Computed values

Crystal, Symmetry, Theory, Calculated bandgap energy [eV]
hexagonal strontium nickelate, "P63/mmc, No. 194", DFT (PBEsol), 1.00
trigonal Bi4As2S3, "P-3m1, No. 164", HISS, 1.06